Computed values

At the r2SCAN with hybrid band edges level, 4H-SiC with an a-Ta$_{0.8}$La$_{0.2}$O$_{2.3}$ overlayer (remark: a learned potential made the glass) shows a hole barrier of 2.09 eV. At the r2SCAN with HSE06 band edges level, MgMo on amorphous SiO2 (remark: a learned potential made the glass; doubtful) shows a hole barrier of 5.82 eV. At the r2SCAN with hybrid band edges level, amorphous Sr0.7Si0.3O1.3 on 4H-SiC (remark: a learned potential made the glass) shows a hole barrier of 2.02 eV. According to r2SCAN with HSE06 band edges, a film of Co$_{3}$Ba on a-Al$_{2}$O$_{3}$ (remark: a learned potential made the glass; doubtful) has a hole barrier of 5.13 eV. According to r2SCAN with HSE06 band edges, a film of IrRu on a-SiO$_{2}$ (remark: a learned potential made the glass; doubtful) has a hole barrier of 4.67 eV. At the r2SCAN with hybrid band edges level, gallium nitride with an a-Al$_{0.7}$Ca$_{0.3}$O$_{1.35}$ overlayer (remark: a learned potential made the glass) shows a hole barrier of 1.40 eV. At the r2SCAN+rVV10 with HSE06 band edges level, the chromium (110)–single-layer lead iodide interface (remark: the sheet didn't stay whole; this method failed a lab check: a barrier's change between two contacts, against spectra) shows a hole barrier of 1.55 eV. At the r2SCAN with HSE06 band edges level, Bi3Y on amorphous HfO2 (remark: a learned potential made the glass; doubtful) shows a hole barrier of 4.13 eV. According to r2SCAN with HSE06 band edges, a film of Pd$_{3}$Ti on a-SiO$_{2}$ (remark: a learned potential made the glass; doubtful) has a hole barrier of 4.81 eV. At the r2SCAN+rVV10 with HSE06 band edges level, the yttrium (0001)–single-layer bismuth oxychloride interface (remark: the sheet didn't stay whole; this method failed a lab check: a barrier's change between two contacts, against spectra) shows a hole barrier of 2.75 eV. According to r2SCAN with HSE06 band edges, VZr on amorphous ZrO2 (remark: a learned potential made the glass; doubtful) has a hole barrier of 4.16 eV. At the r2SCAN with HSE06 band edges level, a film of magnesium on a-Al$_{2}$O$_{3}$ (remark: a learned potential made the glass; doubtful) shows a hole barrier of 4.96 eV.